DFT results

r²SCAN+rVV10 run on PtPuBr6 (space group C2/m) finished: volume per atom = 31 Å^3/atom
r²SCAN run on orthorhombic Y3Ag2Al9 (space group Immm) finished: 44 component of the elastic stiffness tensor in Voigt notation = 62.3 GPa, 55 component of the elastic stiffness tensor in Voigt notation = 68.9 GPa, 66 component of the elastic stiffness tensor in Voigt notation = 58.4 GPa
r²SCAN run on monoclinic ZrAs8O18 (space group C2/c) finished: electron effective mass mn* (density of states) = 3.6 m₀, 300 K effective density of conduction-band states NC = 1.7e+20 cm⁻³, energy separation between the two lowest conduction bands = 0.00 eV, hole mass = 2.4 m₀, density of states effective mass of holes = 2.3 m₀, effective density of states in the valence band at 300 K = 8.8e+19 cm⁻³
r²SCAN run on trigonal ordered Zr0.25Ti0.75As (space group P3m1) finished: occupation n_4p per As atom = 3.8, DOS-weighted average of E − EF over occupied As 4p states = -3.75 eV
r²SCAN+rVV10 run on triclinic C16H12Cl3NO3 (space group P-1) finished: VB1–VB2 splitting = 0.09 eV
r²SCAN+rVV10 run on cubic GdPtBi (space group F-43m) finished: occupation n_5d per Gd atom = 2.2, DOS-weighted average of E − EF over occupied Gd 5d states = -2.92 eV, occupation n_4f per Gd atom = 7.1, DOS-weighted average of E − EF over occupied Gd 4f states = -5.46 eV, occupation n_5d per Pt atom = 9.0, DOS-weighted average of E − EF over occupied Pt 5d states = -3.67 eV
r²SCAN run on monoclinic CsErP4O12 (space group P2_1/c) finished: occupation n_5p per Cs atom = 6.0, occupied Cs 5p band center relative to the valence band maximum = -5.37 eV, occupation n_5d per Er atom = 1.1, occupied Er 5d band center relative to the valence band maximum = -3.55 eV, occupation n_3p per P atom = 1.1, occupied P 3p band center relative to the valence band maximum = -5.45 eV
r²SCAN run on tetragonal La2O2(SO4) (space group I-42m) finished: average La Bader charge = 2.21 e, average S Bader charge = 4.12 e, average O Bader charge = -1.42 e
r²SCAN run on hexagonal Sc2Ru3Ir (space group P6_3/mmc) finished: volume-normalised absorption cross-section of a small spherical particle in water over 400–700 nm = 9.8 μm²/μm³, volume-normalised absorption cross-section of a small spherical particle in water over 700–1350 nm = 2.9 μm²/μm³
r²SCAN run on hexagonal Y3Pd3Al2 (space group P6_3/mcm) finished: ε2 at 3 eV excluding the intraband (Drude) term = 11, ε2 at 5 eV excluding the intraband (Drude) term = 7.4
r²SCAN run on V2Pt9In (space group P4/mmm) finished: G = 93.5 GPa, Young's modulus (Y) = 248 GPa, Poisson ratio = 0.33, mass density = 17.9 g/cm^3, hydrostatic bulk modulus = 240 GPa, universal elastic anisotropy (AU) = 0.19
r²SCAN run on rhombohedral Ba2NiPo3O12 (space group R-3m) finished: N(EF) = 0.10 per eV per atom
r²SCAN+rVV10 run on Rb2TmInI6 (space group R-3) finished: volume per atom = 45 Å^3/atom
r²SCAN run on orthorhombic Ti2C (space group Pnma) finished: bare Drude plasma energy = 3.06 eV, minimum unscreened plasma energy over polarizations = 2.52 eV, lowest plasmon excitation energy = 15.55 eV, solar absorptance of an opaque sample = 51 %, daylight transmittance of a 10 nm film = 36 %, bandwidth of hyperbolic dispersion = 0.00 eV
r²SCAN run on tetragonal SrMgCuSi2 (space group I-4m2) finished: product of resistivity and electron mean free path along the least favourable axis = 22.8 ×10⁻¹⁶ Ω m²
r²SCAN+rVV10 run on AuSn3P (space group P21/m) finished: product of resistivity and electron mean free path along the least favourable axis = 31.5 ×10⁻¹⁶ Ω m²
r²SCAN run on hexagonal YPt2Al3 (space group P6/mmm) finished: 11 component of the elastic stiffness tensor in Voigt notation = 228 GPa, 12 component of the elastic stiffness tensor in Voigt notation = 97.6 GPa, 13 component of the elastic stiffness tensor in Voigt notation = 91.3 GPa, 33 component of the elastic stiffness tensor in Voigt notation = 272 GPa, 44 component of the elastic stiffness tensor in Voigt notation = 71.8 GPa
HSE06 run on monoclinic NaRhP2O7 (space group P2_1) finished: theoretical smallest direct gap = 3.67 eV, theoretical band gap including spin-orbit coupling = 3.52 eV
r²SCAN+U run on monoclinic FeRuO4 (space group P2_1/c) finished: 11 component of the elastic stiffness tensor in Voigt notation = 318 GPa, 12 component of the elastic stiffness tensor in Voigt notation = 172 GPa, 13 component of the elastic stiffness tensor in Voigt notation = 139 GPa, 22 component of the elastic stiffness tensor in Voigt notation = 255 GPa, 23 component of the elastic stiffness tensor in Voigt notation = 172 GPa, 33 component of the elastic stiffness tensor in Voigt notation = 389 GPa
r²SCAN run on tetragonal FeCo5Zn2B2 (space group P4/mbm) finished: Vzz(B) = -0.50 ×10²¹ V/m², EFG asymmetry parameter η at the B site = 0.52, B NQCC (absolute value) = 0.492 MHz, highest NQR transition frequency for B = 0.257 MHz
r²SCAN run on orthorhombic Nb5In (space group Cmmm) finished: unscreened plasma frequency = 4.21 eV, root-mean-square Fermi velocity = 4.00 ×10⁵ m/s, ρλ = 11.8 ×10⁻¹⁶ Ω m², lowest Drude plasma frequency = 3.65 eV, largest principal value of ωp = 4.95 eV, ρλ product along the best axis = 8.98 ×10⁻¹⁶ Ω m²
r²SCAN run on Eu(BF4)Cl (space group Pmn21), 151Eu Mössbauer spectrum finished: Eu IS vs. EuF3 = -15.8 mm/s, eQV_zz(Eu) = -5.67 mm/s, Vzz(Eu) = -4.51 ×10²¹ V/m², EFG asymmetry parameter η at the Eu site = 0.19
r²SCAN+rVV10 run on monoclinic CsCuHgS2 (space group P2/c) finished: VB1–VB2 splitting = 0.08 eV
r²SCAN run on rhombohedral Sc4Ag2GaAl (space group R-3m) (remark: metallic, and in good metals electrons carry most of the heat) finished: B/G = 2.08, longitudinal sound velocity vL = 5.24 km s⁻¹, transverse sound velocity = 2.84 km s⁻¹, vm = 3.17 km s⁻¹, Debye temperature (ΘD) = 349 K, glass limit of κ_lat = 0.83 W/(m K)